[r2SCAN+rVV10] Ti2ZrSe5Te (P3m1): atomic volume = 24 A^3/atom
[PET-OMat-S (machine-learned potential)] tetragonal LaMnPtGe2 (I-4m2), -3% biaxial strain parallel to (001): atomic volume = 19 A^3/atom
[HSE] Pb3SnSeTe2S (Pmm2), +0.8% biaxial strain in the (001) plane: calculated minimum direct band gap = 0.491 eV, E_strained − E_unstrained = 1.175 meV atom⁻¹, half-trace of the in-plane stress tensor (compression negative) = 0.741 GPa
[PBE0] triclinic ZnTl3AsSe4 (P1), at the lattice parameters of ZnIn3AsSe4: calculated minimum direct band gap = 1.373 eV
[rVV10] triclinic C46H26Br6N8O12 (P-1), at 1.5 GPa (remark: without LO-TO splitting): highest-frequency Γ mode without LO–TO splitting = 3212 1/cm
[PBEsol+DMFT] orthorhombic MnFe6Ni (Pmm2): largest local d moment surviving at long times in the paramagnet = 3.155 μB, max. instantaneous d moment = 3.418 μB
[mBJ] C (P43212): calculated band gap = 5.7 eV; vs measured: C (phase not stated): band gap = 5.47 eV (300 K)
[SevenNet-l3i5 (machine-learned potential)] trigonal BaIrSiO6 (P312) (remark: without LO-TO splitting): highest-frequency Γ mode without LO–TO splitting = 698 1/cm